First-principles data

Mg substituting for In (site 2 of 3) in CoIn6 in P4/mmm (1 in 24) was studied in DFT-PBEsol, where its density of states N(E) averaged over approximately E_F ± 0.4 eV equals 0.598 states/eV per atom.

Substitutional gold on the platinum site (AuPt) in ZnNiPt2 in I4/mmm (1 in 16) was studied in DFT-PBEsol, where its density of states N(E) averaged over approximately E_F ± 0.4 eV equals 0.933 states/eV per atom, its spin polarization around the Fermi energy equals -35.71 %, its net spin magnetic moment per cell equals 6.727 Bohr magnetons and its maximum atom-resolved spin moment equals 0.626 Bohr magnetons.

S substituting for O in CaNi3O4 in Pm-3n (1 in 16) was studied in LDA+U, where its density of states N(E) averaged over approximately E_F ± 0.4 eV equals 0.075 states/eV per atom.

A neutral In vacancy (site 4 of 4) in In9Sn2Bi in P4/mmm (24-atom cell) was studied in DFT (LDA), where its density of states N(E) averaged over approximately E_F ± 0.4 eV equals 0.511 states/eV per atom.

Al2CuAg in P3m1 was studied in hybrid DFT (HSE06), where its density of states N(E) averaged over approximately E_F ± 0.4 eV equals 0.245 states/eV per atom.

Zr6C5O in C2/m was studied in DFT (r2SCAN), where its density of states N(E) averaged over approximately E_F ± 0.4 eV equals 0.210 states/eV per atom.

A neutral tantalum vacancy (VTa) in PtRuTa2 in I4/mmm (32-atom cell) was studied in hybrid DFT (HSE06), where its density of states N(E) averaged over approximately E_F ± 0.4 eV equals 0.549 states/eV per atom.

Within HISS, substitutional rhodium on the cobalt site (RhCo) in Co2CaSiP in I4mm (1 in 10) is found to have a density of states N(E) averaged over approximately E_F ± 0.4 eV of 0.194 states/eV per atom.

Within OFR2, Mn substituting for Pd in MoSi2-type Ti2Pd in I4/mmm (1 in 9) is found to have a density of states N(E) averaged over approximately E_F ± 0.4 eV of 0.785 states/eV per atom.

Cu5Pt6W in Cmmm was studied in OFR2, where its density of states N(E) averaged over approximately E_F ± 0.4 eV equals 0.517 states/eV per atom.

Substitutional tantalum on the zirconium site (TaZr) (site 1 of 2) in InZr3 in I4/mmm (1 in 27) was studied in SG4, where its density of states N(E) averaged over approximately E_F ± 0.4 eV equals 0.991 states/eV per atom.

Al2Zr8C3N3 in P-3m1 was studied in vdW-DF-C09, where its density of states N(E) averaged over approximately E_F ± 0.4 eV equals 0.285 states/eV per atom.